We ran rVV10 on Ge₅SnS₅Te (#156) ((0001) biaxial strain, ε = -3.6%) (remark: without LO-TO splitting) and found that its top zone-centre optical mode is 308 1/cm.
We ran PBEsol on CsRbCaH₄ (#107) (under +1.5% shear between [100] and [001]) (remark: without LO-TO splitting) and found that its top zone-centre optical mode is 1116 1/cm.
We ran PET-MAD-S 1.6 (machine-learned potential) on LaIrZn (#187) (+1.6% [1-100] uniaxial strain) (remark: without LO-TO splitting) and found that its top zone-centre optical mode is 205 1/cm.
We ran LDA on YVB₄ (#191) (remark: without LO-TO splitting) and found that its top zone-centre optical mode is 813 1/cm.
When Mg₄CuAl (#97) is calculated with PET-OMat-S (machine-learned potential) (remark: without LO-TO splitting), the top zone-centre optical mode is 314 1/cm.
We ran PBEsol on Al₃NAs₂ (#156) (remark: without LO-TO splitting) and found that its top zone-centre optical mode is 696 1/cm.
We ran rev-vdW-DF2 on Cu₂PbTe₃ (#44) (remark: doubtful: the pseudopotential, basis or grid may have caused an error; without LO-TO splitting) and found that its top zone-centre optical mode is 221 1/cm.
We ran PBEsol on Ca₂PdNiZn (#44) ((001) biaxial strain, ε = +3%) (remark: without LO-TO splitting) and found that its top zone-centre optical mode is 206 1/cm.